Calculated properties

* gaseous SnMeI3, name: triiodo(methyl)tin: ωB97M-V//ωB97X-D3(BJ) I 5p character of the excess-electron orbital in the relaxed anion 51 %, Sn 5s character of the excess-electron orbital in the relaxed anion 27 %, Sn 5p character of the excess-electron orbital in the relaxed anion 14 %, excess-electron orbital RMS radius (optimised anion) 2.8 Å
* the reaction Mo(PhEt)2* + O* → Mo(cyclo[C(CHCH3)CHCHCHCHCH])(PhEt)* + OH* on Mo(110) precovered with 4.6 O per nm², 1.75 nm² cell, PhEt: ethylbenzene: rev-vdW-DF2 transition-state C–H bond length for the bond being broken 1.50 Å, r(H···O) of the newly forming bond in the transition structure 1.20 Å, magnitude of the TS imaginary frequency with the slab atoms held fixed 1245 cm-1, total net Bader charge of the adsorbed species in the TS geometry -1.57 e, ΔE_ZPE‡ for the forward reaction -0.18 eV